Within DFT-PBEsol, OsRuAl₄ (space group #12) (shear strain of +3.6% between the [010] and [100] directions) is found to have a mean distance to the nearest neighbour of 2.554 Å, a shortest distance from Os to its first shell of neighbours of 2.563 Å and a longest distance from Os to its first shell of neighbours of 3.142 Å.
Within DFT-PBEsol, NaI (space group #225) (uniaxial [111] strain of -4.5%, laterally clamped) is found to have a mean distance to the nearest neighbour of 3.151 Å, a shortest distance from I to its first shell of neighbours of 3.151 Å and a longest distance from I to its first shell of neighbours of 3.151 Å.
Within DFT-PBE, HfTi₂NbN₄ (space group #10) (shear strain of +0.75% between the [100] and [010] directions) is found to have a mean distance to the nearest neighbour of 2.163 Å, a shortest distance from Hf to its first shell of neighbours of 2.212 Å and a longest distance from Hf to its first shell of neighbours of 2.219 Å.
Within DFT-PBEsol, ordered Ta₀.₅Nb₀.₅C (space group #174) (under biaxial strain of -2.4% in the (0001) plane, other dimensions fixed) (remark: doubtful: the cell may not be fully relaxed) is found to have a mean distance to the nearest neighbour of 2.133 Å, a shortest distance from Ta to its first shell of neighbours of 2.123 Å and a longest distance from Ta to its first shell of neighbours of 2.150 Å.